Calculated properties

LDA run on intermetallic CoNiSn2 (Pmma) finished: mean density of states in a window of roughly ±0.2 eV centred on EF = 0.748 states/eV per atom, degree of spin polarisation around EF = -31.22 %, largest local magnetic moment (spin contribution) = 0.666 μ_B
revPBE run on VTiCN (R3m) finished: mean density of states in a window of roughly ±0.2 eV centred on EF = 0.441 states/eV per atom, mean carrier speed at the Fermi energy = 4.103 10⁵ m/s
r2SCAN+rVV10+SOC run on intermetallic TaNbCo3Cu3 (P-6m2), +2.4% biaxial strain parallel to (11-20) finished: mean density of states in a window of roughly ±0.2 eV centred on EF = 0.758 states/eV per atom
PBE run on CuCo7 (P4/mmm) finished: mean density of states in a window of roughly ±0.2 eV centred on EF = 1.113 states/eV per atom, degree of spin polarisation around EF = -72.70 %, largest local magnetic moment (spin contribution) = 1.735 μ_B
PBEsol run on zirconium niobium tin antimonide (Zr3Nb3SnSb) (R3), [1-100], [0001] shear strain component = +2.25% finished: mean density of states in a window of roughly ±0.2 eV centred on EF = 1.339 states/eV per atom, ΔE vs. the undeformed cell = 1.120 meV per atom, shear component of the stress tensor = 0.972 GPa
LDA run on CdZn5As4 (P-42m), on the lattice of CdZn5P4 (remark: doubtful) finished: mean density of states in a window of roughly ±0.2 eV centred on EF = 0.147 states/eV per atom
PBE run on iridium ruthenium chloride (IrRuCl6), ultrathin sheet finished: mean density of states in a window of roughly ±0.2 eV centred on EF = 0.900 states/eV per atom, degree of spin polarisation around EF = -95.97 %, largest local magnetic moment (spin contribution) = 0.695 μ_B
PBE run on intermetallic Ag3In (Pm-3m), in the Mg3In lattice finished: mean density of states in a window of roughly ±0.2 eV centred on EF = 0.378 states/eV per atom, mean carrier speed at the Fermi energy = 10.74 10⁵ m/s